Compound & Symmetry & Case & Functional & Remark & Result \\
\hline
MgF2(110) & - & reaction Mg(tfac)* + F* → Mg vacancy + MgF(tfac)(g) (tfac = trifluoroacetylacetonate) at a top Mg atom (originally bonded to 5 F), 1.58 nm² cell & HSE06-D3(BJ)//r²SCAN+rVV10 & not checked against measurements & desorption energy of the volatile etch product 5.61 eV \\
Al$_3$Ni$_2$ & P-3m1, trigonal & $\mathrm{N_{i}}$ defect, preferred site, N from NH$_3$ with H$_2$ evolution & r²SCAN+rVV10 on rescaled r²SCAN geometries & not checked against measurements; the lowest interstitial has a host atom off its site, which may take a high barrier to reach; in the undisturbed crystal it would dissolve less, bind to vacancies more strongly and perhaps move faster & heat of solution without zero-point correction 1.52 eV; ZPE-corrected solution energy (ZPE from r2SCAN) 1.09 eV \\
intergranular diffusion of Ag along the Σ5 (210)[001] symmetrical tilt boundary in fcc Ir & - & - & RPBE & the same calculation in r2SCAN missed its lab check & activation energy Q for diffusion parallel to [001], incl. any defect formation 2.91 eV; activation energy Q for diffusion parallel to [1-20], incl. any defect formation 3.25 eV; activation energy difference relative to bulk diffusion, along the easiest direction -0.86 eV; activation energy in the easiest direction minus the bulk value, plus the segregation energy -1.89 eV \\
Ge substituting for one Si atom at a depth of 5.4 Å in Sc-terminated ScSi(010) & - & cell axes ordered c < a < b & rev-vdW-DF2 & run without spin, though it may be magnetic & height of the germanium atom over the uppermost atoms of the pristine surface -5.33 Å; distance of Ge from the ideal lattice position 0.06 Å; Ge–Si nearest-neighbour distance 2.50 Å; Ge–Sc nearest-neighbour distance 2.75 Å; Bader charge of the germanium atom -1.36 e; maximum relaxation distance of any host atom 0.04 Å \\
monoclinic zirconia & P2$_1$/c, monoclinic & $\mathrm{N_{O}}$ defect, 3-fold Zr-coordinated O site, mean distance 2.09 Å, total magnetic moment 0 μB for q = +5 and 1 μB for q = +4 & DD-r²SCAN & it has rearranged away from the named sites; the host also self-traps holes; such barriers missed their lab check, and real ones can be far lower & classical hole capture barrier at charge +4 from the configuration coordinate diagram 0.03 eV; E$_b$ (Marcus), hole capture, q = +4 0.03 eV \\
clean Ru(0001) & - & band of the skeletal bend at W bonded to five F and three Ru (mixed with the Ru-F stretch of F bonded to Ru and W; the higher in wavenumber of 2 such; one mode per cell) at the reacting site before the step WF5* → WF4* + F* (earlier: WF6 dissociates at its bond to F), 1.0 nm² surface cell & r²SCAN+rVV10 & such values missed their lab check in r2SCAN+rVV10 & harmonic vibrational frequency 359 cm^-1 \\
non-crystalline HfO$_2$ carrying 6.7 fluorine atoms per nm² of surface & - & surface F atom (bonded to 2 Hf; 1.6 Å below the adsorbate-free surface's top heavy atom) beside reacted F2 (split into 2 × F (on Hf)), at a coverage of 0.84/nm² & r²SCAN ΔSCF on r²SCAN+rVV10 geometries & its lab check passed, but had no case like this; one small patch, and a learned potential made the glass; the surface is metastable, as it has a lower form; other products may be lower & F 1s binding energy (referenced to the vacuum level of the adsorbate-free surface, calibrated to one measured line) 690.70 eV \\
alpha-alumina & R-3c, rhombohedral & ($\mathrm{Si_{Al}}$–$\mathrm{Zr_{Al}}$) defect complex, net charge 0 e & DFT-r2SCAN & such values missed their lab check, which had only other elements & Al 2p core-electron binding energy shift ΔCEBE referenced to defect-free bulk (initial-state model, mean of 2 atoms at a distance of 2.9 Å from the defect centre) -0.02 eV; Al 2p core-electron binding energy shift ΔCEBE referenced to defect-free bulk (initial-state model, mean of 3 atoms at a distance of 3.1 Å from the defect centre) -0.35 eV \\
4H-silicon carbide & P6$_3$mc, hexagonal & ($\mathrm{C_{Si}}$–$\mathrm{Cl_{C}}$) defect complex, on the hexagonal site of C and the quasi-cubic site of Si, magnetic moment 1 μB at charge +2 and 0 μB at charge +1, metastable configuration at charge +2 & DD-r²SCAN & - & offset ΔQ of the potential energy curve minima for charge states +2 and +1 1.19 amu^½ Å; largest atom displacement on changing charge state, +2/+1 0.22 Å \\
c-indium oxide & - & ($\mathrm{Al_{In}}$–$\mathrm{Zn_{In}}$) defect complex, charge 0, spin 1/2, on the In site with 6 O at a mean 2.18 Å and the In site with 6 O at a mean 2.19 Å, about C1 symmetry, nucleus: In with 6 O at 2.13 to 2.35 Å, 2.35 Å from the atom with the most spin & PBEsol on HSE06 geometries & a lower, rearranged state exists & e²Qq/h of ¹¹⁵In 163 MHz; atomic spin population (Voronoi partitioning) -0.004 electrons \\
amorphous InGaO_x (In/Ga = 1/5) & - & O atom (bonded to 3 Ga; 2.68 Å from the defect) at an O vacancy holding one H (charge -1; as H on metal; the missing O was bonded to 3 Ga; nearest metals Ga at 1.9 Å, Ga at 2.1 Å, Ga at 2.2 Å, Ga at 3.2 Å and Ga at 3.3 Å) & DFT-r2SCAN & such values missed their lab check; a learned potential made the glass; metals trap two of the electrons, and in HSE06 such forms are almost never as stable as charge +1 & electric quadrupole coupling constant C_Q of the O-17 nucleus 5.59 MHz; EFG tensor asymmetry 0.08 \\
elementary step COH* → OH* + C* on HfN(100) with mixed Hf/N termination & - & - & rev-vdW-DF2 & this method missed its lab check & intrinsic activation energy of the surface step, from the adsorbed reactant 0.07 eV \\
elementary step Pt(CH$_2$CHCH$_2$)$_2$* + * → Pt(CH$_2$CHCH$_2$)* + CH$_2$CHCH$_2$* on Pt(111) & - & - & optB88-vdW//rev-vdW-DF2 & the same calculation in rev-vdW-DF2 missed its lab check & intrinsic activation energy of the surface step, from the adsorbed reactant 0.53 eV; TS energy vs. gas-phase reactant -2.76 eV \\
(101)-oriented alpha-cristobalite SiO$_2$ with 4.9 Q3 Si-OH surface sites per nm² & - & band of the symmetric C-H stretch of CH2 bonded to C and N (mixed with the symmetric C-H stretch of CH3 bonded to C; one mode per cell) at the reacting site after the step O-H* + SiMe3(NEt2) → O-SiMe2(NEt2)* + CH4, 1.6 nm² surface cell & DFT-PBEsol & not checked against measurements; the product may have lower forms & integrated IR absorption intensity per cell, polarised along the surface normal 0.8 km/mol \\
In-Ga-Zn oxide (amorphous, 1:1:4 metal atomic ratio) & - & mean spectrum of 48 random O atoms, free of defects, 1 eV spectral broadening, measured ZnO peak used as the energy calibration standard & r²SCAN with a full core hole & not checked against measurements; a learned potential made the glass & height of the only peak in the O K-edge absorption cross-section 0.96 Mb \\
H at the Σ9 (114)[1-10] symmetric tilt grain boundary in fcc Cu & - & 0.92 solute atoms per nm² & DFT-r2SCAN & this method missed its lab check; a lower structure may exist & energy change on moving the solute from its most stable bulk Cu site to the most stable segregation site (negative if bound) -0.11 eV \\